{"compound": "Cu7Cd", "space_group": "Fm-3m", "system": "at 10 GPa", "method": "PET-MAD-S 1.6 (machine-learned potential)", "mean atomic volume [Å³ per atom]": 11.7}
{"compound": "monoclinic Mo5Ru3Ni2 intermetallic", "space_group": "Cm", "method": "GGA-PBEsol", "remark": "without LO-TO splitting", "highest-frequency Γ mode without LO–TO splitting [cm-1]": 273}
{"compound": "cubic PtIn4 intermetallic", "space_group": "Im-3m", "method": "PET-OMat-S (machine-learned potential)", "longitudinal sound velocity v_l (polycrystalline) [km s⁻¹]": 3.070, "transverse elastic wave velocity in the polycrystal [km s⁻¹]": 1.240, "Debye temperature from elastic constants [K]": 140.4}
{"compound": "orthorhombic platinum telluride (PtTe2)", "space_group": "Pnma", "method": "MACE-MPA-0 (machine-learned potential)", "remark": "doubtful: it includes the strain energy of another functional's geometry", "E_form [eV atom⁻¹]": -0.38, "experimental value": "PtTe2 (P-3m1): formation enthalpy = -14 kcal/mol (298 K)"}
{"compound": "monoclinic N2O2Te3", "space_group": "C2/c", "method": "r²SCAN+D3(BJ)", "mean atomic volume [Å³ per atom]": 17.5}
{"compound": "Sr2AgMg", "space_group": "P21/m", "method": "PET-OMat-S (machine-learned potential)", "mean atomic volume [Å³ per atom]": 35.8}
{"compound": "21H-CSi", "system": "+2% biaxial strain parallel to (0001)", "method": "r²SCAN+D3(BJ)", "directionally averaged hole effective mass (harmonic mean) [m0]": 0.553, "E(ε) − E(0) [meV per atom]": 15.47, "mean in-plane stress (negative in compression) [GPa]": 11.63, "experimental value": "unstrained CSi (α, hexagonal, P63mc): hole mass = 1 m_e"}
{"compound": "tetragonal tantalum ruthenium germanide (TaRu4Ge3)", "space_group": "I4/mmm", "method": "PBEsol+DMFT", "largest local d moment surviving at long times in the paramagnet [μ_B]": 0.122, "largest instantaneous d-shell magnetic moment [μ_B]": 1.464, "mass enhancement m*/m": 1.167}
{"compound": "rhombohedral yttrium niobium selenide (Y6NbSe12)", "space_group": "R-3", "method": "GGA-PBEsol", "DOS within ~0.4 eV of E_F [states/eV per atom]": 0.457}
{"compound": "CoPtAgCu", "space_group": "Pmm2", "method": "GGA-PBEsol", "magnetization M [Bohr magnetons per atom]": 0.46}
{"compound": "trigonal iron aluminum silicide (Fe3Al2Si)", "space_group": "P-3m1", "system": "+1% biaxial strain parallel to (0001)", "method": "GGA-PBEsol", "mean atomic volume [Å³ per atom]": 11.1}
{"compound": "trigonal As2O6Ra", "space_group": "P-31m", "method": "HSE", "conduction-band effective mass [m0]": 0.40}
{"compound": "rhombohedral C4Ge3Si3", "space_group": "R3m", "system": "at a pressure of 2 GPa", "method": "GFN1-xTB (tight binding)", "remark": "doubtful: it relaxed to a cell whose proportions differ from the given one's by over 8%", "mean atomic volume [Å³ per atom]": 14.1}
{"compound": "orthorhombic tungsten platinum germanide (WPtGe)", "space_group": "Pnma", "system": "in the TiPtGe lattice", "method": "GGA-PBEsol", "DOS within ~0.4 eV of E_F [states/eV per atom]": 0.590}
{"compound": "tetragonal Ta4Zr3W intermetallic", "space_group": "P4/mmm", "method": "r²SCAN", "DOS within ~0.2 eV of E_F [states/eV per atom]": 1.514}
{"compound": "monoclinic neptunium silicide (NpSi2)", "space_group": "C2/c", "system": "+4.5% biaxial strain parallel to (001)", "method": "r²SCAN", "magnetization M [Bohr magnetons per atom]": 0.00}
{"compound": "C6H4F4Br2N2", "space_group": "P-1", "method": "rVV10", "remark": "doubtful", "conduction-band effective mass [m0]": 5.43}
{"compound": "BiAsTe3", "space_group": "P21/m", "method": "SCAN+rVV10", "mean atomic volume [Å³ per atom]": 32.3}
{"compound": "orthorhombic tantalum vanadium nitride (Ta3V3N10)", "space_group": "Amm2", "system": "(001) plane strained biaxially by +1%, remaining dimensions unchanged", "method": "HSE", "theoretical minimum vertical band gap [eV]": 1.431}
{"compound": "Zr6RuS", "space_group": "P-1", "method": "r²SCAN", "ρ_calc [g cm⁻³]": 6.705, "mean nearest-neighbour distance [Å]": 2.510, "a [Å]": 5.264, "cell parameter along the b axis [Å]": 5.923, "cell parameter along the c axis [Å]": 5.928, "average distance from the S site to its 6 nearest neighbors [Å]": 2.506}
{"compound": "orthorhombic cadmium cobalt fluoride (CdCoF5)", "space_group": "Immm", "method": "r²SCAN", "theoretical energy band gap [eV]": 0.86}
{"compound": "orthorhombic barium zinc oxide (BaZn2O3)", "space_group": "Immm", "system": "in the SrZn2O3 lattice", "method": "GGA-PBEsol", "mean nearest-neighbour distance [Å]": 2.089, "average distance from the Ba site to its 8 nearest neighbors [Å]": 2.709}
{"compound": "monoclinic AsIn2P", "space_group": "Pm", "system": "+0.8% biaxial strain parallel to (001)", "method": "PET-MAD-S 1.6 (machine-learned potential)", "mean atomic volume [Å³ per atom]": 27.3}
{"compound": "R-Nb2O5", "space_group": "C2/m", "system": "under uniaxial strain of +2.4% in the [001] direction", "method": "GLLB-SC", "remark": "doubtful", "directionally averaged hole effective mass (harmonic mean) [m0]": 2.515}
{"compound": "monoclinic NbSe3TeZr", "space_group": "Pm", "system": "+3% biaxial strain parallel to (001)", "method": "HSE", "DOS within ~0.4 eV of E_F [states/eV per atom]": 0.468}
{"compound": "monoclinic GeNb2O6", "space_group": "C2/c", "system": "in the Nb2SnO6 lattice", "method": "GW (G0W0@HSE06)", "theoretical energy band gap [eV]": 3.49}
{"compound": "cubic tantalum niobium boride (TaNb3B4)", "space_group": "Pm-3m", "system": "under uniaxial strain of -1.6% in the [110] direction", "method": "PET-MAD-S 1.6 (machine-learned potential)", "mean atomic volume [Å³ per atom]": 12.2}
{"compound": "Co2In", "space_group": "P63/mmc", "method": "AM05", "remark": "doubtful: it includes the strain energy of another functional's geometry", "E_form [eV atom⁻¹]": 0.33}
{"compound": "C4H3N3", "space_group": "Pc", "method": "HSE06+D3(BJ)", "theoretical energy band gap [eV]": 5.49}
{"compound": "tetragonal lanthanum iron aluminum oxide (LaFeAl2O6)", "space_group": "P4/mmm", "method": "HSE", "remark": "not the ground state", "magnetization M [Bohr magnetons per atom]": 0.50}
{"compound": "hexagonal manganese molybdenum phosphide (MnMoP2)", "space_group": "P63/mmc", "method": "GGA-PBEsol", "remark": "without LO-TO splitting", "highest-frequency Γ mode without LO–TO splitting [cm-1]": 417}
{"compound": "WIrNi4", "space_group": "F-43m", "method": "WC", "remark": "doubtful: it includes the strain energy of another functional's geometry", "E_form [eV atom⁻¹]": -0.11}